Crystal; Case; Theory; Remark; Result
α-quartz SiO2(0001) with 9.7 geminal silanols per nm²; ordered monolayer of the aminosilane C6H17NSi (O-H* + R-SiMe2(NMe2) → O-SiMe2R* + HNMe2, R = ethyl), 2.44 molecules per nm², 2 per cell; r²SCAN+rVV10 on rev-vdW-DF2 geometries; "this kind of calculation missed its lab check; such changes were mostly too negative"; WF shift vs. uncoated substrate (flat-band vacuum-level step) -1.01 eV
c-In2O3; Cu(In), at the In site with 6 O neighbors (average distance 2.19 Å), spin moment 2 μB in the 0 charge state and 1 μB in the -1 charge state, with the 0 charge state in a metastable structure; DD-r²SCAN; "the host also self-traps holes; such barriers missed their lab check, and real ones can be far lower"; non-radiative hole-capture barrier by Marcus theory, starting from charge state -1 0.17 eV